First-principles data

| Formula | Symmetry | System | measured | Functional | Highest spin magnetic moment among all atomic sites [μ_B] |
|---|---|---|---|---|---|
| FeNiCl4 | No. 12 | 2D slab, 2-layer stack | - | rev-vdW-DF2 | 3.544 |
| K2NiF4 | No. 139 | - | ordered moment 2 μB (K2NiF4 type, for Ni) | PBE+U | 1.763 |
| VCr2O6(001) slab | No. 136 | film thickness 12.8 Å | - | rSCAN | 2.435 |
| FeSiO3(001) slab | No. 15 | film thickness 9.9 Å | - | PBE | 3.366 |
| KVH3 | No. 221 | - | - | mBJ | 2.624 |
| Cs3P2Cl9 | No. 164 | neutral P vacancy, 28-site supercell | - | r2SCAN+rVV10 | 0.238 |
| CuCrSnS4 | No. 74 | - | - | PBEsol+U | 3.114 |
| WTi3O8 | No. 21 | - | - | PBEsol | 0.326 |